Simulation summary

r²SCAN+rVV10 gives hexagonal Mo3Te3Tl (P6_3/m, No. 176) a formation energy from the elements of -0.3 eV per atom.
HSE06 hybrid DFT predicts that cubic zinc(II) nitrate (Pa-3, No. 205) has an average volume per atom of 12 Å³/atom.